First-principles data

V2In in I4/mmm was studied in r²SCAN+SOC, where its N(E) within ~0.2 eV of E_F equals 0.633 states/eV per atom and its average electron speed at the Fermi level equals 3.810 10⁵ m/s. Within vdW-DF3-opt1, InIr2Zr in Pmmm, #47 is found to have a N(E) within ~0.2 eV of E_F of 0.291 states/eV per atom and an average electron speed at the Fermi level of 6.578 10⁵ m/s.